{"formula": "Ca₂Pt₄CuSn₃", "sg": "No. 115", "xc": "r2SCAN meta-GGA", "ħω_p (intraband, unscreened) [eV]": 4.13, "smallest principal Drude plasma energy ħω_p [eV]": 3.55, "lowest bulk plasmon energy [eV]": 12.72, "localised surface plasmon Q factor (−ε_1/ε_2) for 633 nm light": 0.66, "α_s (opaque sample) [%]": 38, "luminous transmittance of a 10 nm thick film [%]": 37}
{"formula": "Li3Ca2OsO6", "sg": "C2/m", "xc": "r2SCAN shifted to the HSE06 gap", "refractive index at 589 nm approximately along c*": 2.01, "refractive index at 589 nm in a direction 9° from the a axis": 2.03, "refractive index n along [010] at λ = 589 nm": 2.06}
{"formula": "Sr(VO)₂(PO₄)₂·4H₂O", "sg": "No. 9", "xc": "r2SCAN+U", "V 3d electron count per atom (filled states)": 3.0, "barycentre of the filled part of the V 3d band referenced to the valence band edge E_v [eV]": -3.45, "H 1s electron count per atom (filled states)": 0.4, "barycentre of the filled part of the H 1s band referenced to the valence band edge E_v [eV]": -8.56, "P 3p electron count per atom (filled states)": 1.0, "barycentre of the filled part of the P 3p band referenced to the valence band edge E_v [eV]": -6.56}
{"formula": "Y₄MgAg₅", "sg": "No. 123", "xc": "r2SCAN meta-GGA", "average net Bader charge per Y atom [e]": 1.59, "average net Bader charge per Mg atom [e]": 1.48, "average net Bader charge per Ag atom [e]": -1.57}